Calculated properties

transition-state theory on ωB97M-V//r2SCAN+rVV10 run on amorphous Al₂O₃ with 7.2 OH per 100 Å² of surface, butylsilane adsorbed, 1.11 nm² cell, gas at 10 Pa (remark: not checked against measurements; includes a surface proton's move; one patch of a glass that a learned potential made; the slab has a lower form) finished: log10 θeq of the intact molecule at 250 °C, neglecting reactions = -5.9
transition-state theory on rev-vdW-DF2//r2SCAN+rVV10 run on β-Si₃N₄(0001) surface terminated with 6.0 OH nm⁻² and 6.0 NH nm⁻², Mo(C6H6)2 adsorbed, 1.50 nm² cell, gas at 10 Pa (remark: not checked against measurements; a structure isn't fully relaxed; the slab has a lower form) finished: log10 θeq of the intact molecule at 250 °C, neglecting reactions = -8.0
transition-state theory on rev-vdW-DF2//r2SCAN+rVV10 run on pristine Pt(111), MoCl5 adsorbed on a full inhibitor layer of bis(dimethylamino)dimethylsilane (bound by SiMe2(NMe2)2 → SiC6H17N2* + ½ H2; 1.2 per nm²), 1.67 nm² cell, gas at 10 Pa (remark: not checked against measurements; its electronic state is in doubt; with estimated vibrations) finished: log10 θeq of the intact molecule at 400 °C, neglecting reactions = 0.0
transition-state theory on rev-vdW-DF2//r2SCAN+rVV10 run on pristine W(110), Mo(CO)6 adsorbed on a full inhibitor layer of trimethoxy(propyl)silane (bound by Si(nPr)(OMe)3 → SiC5H13O2* + CH2O* + ½ H2; 2.0 per nm²), 1.48 nm² cell, gas at 10 Pa (remark: not checked against measurements; with estimated vibrations) finished: log10 θeq of the intact molecule at 250 °C, neglecting reactions = -8.0
transition-state theory on rev-vdW-DF2//r2SCAN+rVV10 run on AlN(0001), with NH2 on three in four of the top Al atoms and NH3 on the rest, tricarbonyl(trimethylenemethane)ruthenium adsorbed, 1.00 nm² cell, gas at 10 Pa (remark: not checked against measurements; the polar slab has an unscreened field) finished: log10 θeq of the intact molecule at 250 °C, neglecting reactions = -9.6
transition-state theory on r2SCAN+rVV10 run on amorphous SiO₂ with 4.1 OH per 100 Å² of surface, HfCl4 adsorbed on a full inhibitor layer of dichlorodimethylsilane (bound by SiMe2Cl2 + H* → SiC2H6Cl* + HCl; 2.8 per nm²), less one molecule per cell,, 1.45 nm² cell, gas at 10 Pa (remark: not checked against measurements; one patch of a glass that a learned potential made; the slab has a lower form; with estimated vibrations) finished: log10 θeq of the intact molecule at 250 °C, neglecting reactions = -4.8
transition-state theory on optB88-vdW//r2SCAN+rVV10 run on amorphous WO3 with 4.1 OH per nm² (a model of tungsten's native oxide), trimethoxy(propyl)silane adsorbed, 1.46 nm² cell, gas at 10 Pa (remark: not checked against measurements; one patch of a glass that a learned potential made) finished: log10 θeq of the intact molecule at 250 °C, neglecting reactions = -3.1
transition-state theory on r2SCAN+rVV10 run on pristine Ru(0001), RuO4 adsorbed on a full inhibitor layer of benzenethiol (bound by PhSH → C6H5* + S* + ½ H2; 1.9 per nm²), less one molecule per cell,, 1.57 nm² cell, gas at 10 Pa (remark: not checked against measurements; with estimated vibrations) finished: log10 θeq of the intact molecule at 250 °C, neglecting reactions = 0.0